DFT results

Within r²SCAN, NaMg2AlSe4 (I-42m) is found to have an enthalpy of formation of -1.33 eV per atom.
ordered Mg0.2Zn0.8O (Immm) was studied in GGA-PBEsol, where its enthalpy of formation equals -1.64 eV per atom.
Within SevenNet-0 (machine-learned potential), Ba2Mg2PBiO (Cm) is found to have an enthalpy of formation of -1.36 eV per atom.
Within r²SCAN, c-BN is found to have an enthalpy of formation of -1.36 eV per atom. As measured, BN (F-43m) has a formation enthalpy of -1.383 eV/atom (cubic (c-BN), 298 K, fluorine combustion calorimetry).
LiRuO3 (P21/m) was studied in SevenNet-0 (machine-learned potential), where its enthalpy of formation equals -1.23 eV per atom.
Within r²SCAN, CsSbCl6 (R-3m) is found to have an enthalpy of formation of -1.28 eV per atom.
Ni6RhCo (P4/mmm) was studied in RPA@PBEsol (remark: doubtful: it includes the strain energy of another functional's geometry), where its enthalpy of formation equals 0.01 eV per atom.
MgMnF6 (P312) was studied in WC, where its enthalpy of formation equals -2.74 eV per atom.
BeCu2ZrS4 (I-42m) was studied in GGA-PBEsol, where its enthalpy of formation equals -0.86 eV per atom.
LaTaN2O (P3221) was studied in GGA-PBEsol, where its enthalpy of formation equals -2.10 eV per atom.
ZrRh8 (I4/mmm) was studied in PET-OMat-S (machine-learned potential), where its enthalpy of formation equals -0.25 eV per atom.
Within vdW-DF, Nb2VSe4Te2 (P3m1) (remark: doubtful: it includes the strain energy of another functional's geometry) is found to have an enthalpy of formation of -0.64 eV per atom.